The neutral Va(O) defect (site 2 of 2) in ZnFe2HfO6 [R3, No. 146] (supercell size: 40 atoms) was studied in HSEsol, where its calculated energy of the lowest unoccupied state relative to the highest occupied state equals 1.153 eV, its net spin magnetic moment per cell equals 0.000 Bohr magnetons and its highest spin magnetic moment among all atomic sites equals 3.954 Bohr magnetons. A neutral Hf vacancy (site 2 of 2) in Hf3ZrSe8 [P-3m1] (36-atom cell) was studied in PBE+D3(BJ) (remark: doubtful: the moment doesn't fit the electron count, so bands are partly filled on this k-mesh), where its net spin magnetic moment per cell equals 1.745 Bohr magnetons and its highest spin magnetic moment among all atomic sites equals 0.177 Bohr magnetons. The (11-20) surface of AlBN2 [P3m1] (5.7 Å film) was studied in PW91, where its E_vac − E_VBM equals 5.11 eV. Within DFT-PBE, the neutral Va(S) defect (site 3 of 3) in Nb2S3Se [P3m1, No. 156] (supercell size: 24 atoms) is found to have a N(E) within ~0.4 eV of E_F of 0.573 states/eV per atom. Ge5SiN8 [R-3m, No. 166] was studied in DFT-PBEsol, where its lattice parameter a equals 5.765 Å, its unit-cell edge length c equals 14.10 Å, its density equals 6.180 g cm⁻³, its mean nearest-neighbour distance equals 1.907 Å and its average distance between Ge and its 4 nearest neighbours equals 1.944 Å. Within DFT-PBE, CdSb2 (100) [Pna21, No. 33] (11.3 Å thick layer) is found to have an E_vac − E_CBM of 3.60 eV. The (100) surface of AgLiS [Cmcm] (6.8 Å film) was studied in PBE0@PBE, where its calculated band gap E_g equals 3.74 eV. Within DFT-r2SCAN, the (11-20) surface of TaNbC2 [R-3m] (4.7 Å film) is found to have a N(E) within ~0.2 eV of E_F of 0.514 states/eV per atom. Within MACE-MPA-0 (machine-learned potential), Zn4SeS3 [P-43m] is found to have an average volume per atom of 21.1 Å^3/atom. Within GFN1-xTB (tight binding), the P(C) defect (next to 4 Si) in NbSi4C5 [Cm, No. 8] (on 1 of 25 sublattice sites) is found to have a N(E) within ~0.4 eV of E_F of 0.388 states/eV per atom. The neutral Va(Ir) defect in Al2Ir [P4/mmm, No. 123] (24-atom cell, Ir-rich growth conditions) was studied in DFT-PBE, where its defect formation energy equals 2.50 eV. Within HSE03, Ti3SnO8 [R-3, No. 148] is found to have a calculated band gap E_g of 2.76 eV. Within HSE06@PBE, a thin film exposing the (001) face of AlN (aluminum nitride) (ca. 8 Å thick, outermost aluminum exchanged for indium) is found to have a calculated band gap E_g of 1.05 eV. In experiments on PbCrO4 (crocoite, P21/c), the density is 6.12 g/cm³ (artificial). PbCrO4 (lead chromate) [Cmmm, No. 65] was studied in DFT-PBEsol, where its lattice parameter a equals 6.673 Å, its b lattice parameter equals 6.720 Å, its unit-cell edge length c equals 3.129 Å, its density equals 7.650 g cm⁻³, its mean nearest-neighbour distance equals 1.948 Å and its minimum distance between any two atoms equals 1.889 Å. The Be(Al) defect (site 2 of 2) in Ga4Al2SbAs5 [P3m1, No. 156] (25% Be doping) was studied in DFT-HSE06 (remark: doubtful), where its net spin magnetic moment per cell equals 0.500 Bohr magnetons and its highest spin magnetic moment among all atomic sites equals 0.095 Bohr magnetons. A neutral O vacancy (site 2 of 2) in SiO2 [P6322] (36-atom cell, O-rich) was studied in DFT-r2SCAN (remark: doubtful: it includes the strain energy of another functional's geometry), where its defect formation energy equals 6.02 eV. Cd3CoSe3S [Amm2, No. 38] was studied in optB88-vdW (remark: doubtful: it includes the strain energy of another functional's geometry), where its formation enthalpy equals -0.40 eV/atom. PbSnSTe (11-20) [R3m, No. 160] (8.8 Å thick layer) was studied in revTPSS, where its E_vac − E_VBM equals 4.59 eV. Ba2Se3S [P1, No. 1] was studied in PET-MAD-S 1.6 (machine-learned potential), where its incompressibility equals 33 GPa. The Zn(Al) defect in AlNbO4 (aluminium niobate) [Pbcn, No. 60] (on 1 of 8 sublattice sites) was studied in DFT-PBEsol, where its ΔE_sub equals 6.02 eV. In the lab, MnSi (P213) shows a band gap of 0 eV (a metal, no gap). B20 MnSi [P213] was studied in DFT-PBE, where its calculated band gap E_g equals 0.00 eV. Within DFT-PBE, the (001) surface of monoclinic HfO2 [P21/c] (10.3 Å film) is found to have an E_vac − E_VBM of 7.11 eV. Within DFT-PBEsol, Re3Ir (100) [I4/mmm, No. 139] (7.7 Å thick layer) is found to have a mean nearest-neighbour distance of 2.591 Å, a z_max − z_min of the slab's atomic positions of 5.624 Å and a minimum distance between any two atoms of 2.568 Å. Within PW91, Ga2AlP2Sb (11-20) [P3m1, No. 156] (8.1 Å thick layer) is found to have an E_vac − E_VBM of 4.92 eV.